crystal	symmetry	theory	remark	ΔH<sub>f</sub> [eV/atom]
Nb<sub>3</sub>W<sub>3</sub>Al<sub>2</sub>	No. 155	DFT-LDA	doubtful: it includes the strain energy of another functional's geometry	-0.12
InGa<sub>2</sub>AsSb<sub>2</sub>	No. 119	GGA-PBEsol	-	-0.12